Calculated properties

Cd3Mg3S5Te in P3m1; DFT-r2SCAN; formation energy per atom: -1.16 eV atom⁻¹
hexagonal Mo₄SnPN₂ in No. 187; DFT-HSE06; formation energy per atom: -0.14 eV atom⁻¹